Simulation summary

a (0 1 0)-oriented orthorhombic Ru₃Ga₂Al surface (No. 65) (19.0-Å-thick slab) was studied in LDA (remark: doubtful: it includes the strain energy of another functional's geometry), where its surface formation energy equals 2.20 J m⁻². The (010) surface of Sc2BiSbO8 (Cmmm) (10.4 Å film) was studied in SevenNet-l3i5 (machine-learned potential), where its surface formation energy equals 0.57 J m⁻². a (1 0 0)-oriented tetragonal CaPt₃Si surface (No. 107) (6.0-Å-thick slab) was studied in HSE06, where its surface formation energy equals 1.43 J m⁻². Within HSE06, a (0 1 0)-oriented orthorhombic Sr₃Ga₄ surface (No. 71) (7.1-Å-thick slab) (remark: doubtful: it includes the strain energy of another functional's geometry) is found to have a surface formation energy of 0.79 J m⁻².